Calculations on NiAl5 in I4/mcm with DFT (r2SCAN) yield a Ni 3d orbital occupancy per atom of 8.9, an occupied Ni 3d band center relative to the Fermi level of -2.97 eV, an Al 3p orbital occupancy per atom of 2.2 and an occupied Al 3p band center relative to the Fermi level of -4.19 eV. With DFT (r2SCAN), we obtain for Ac3Ga5SnO14 in P321 an O 2p orbital occupancy per atom of 4.9 and a VBM-referenced center of mass of the occupied O 2p partial DOS of -1.66 eV.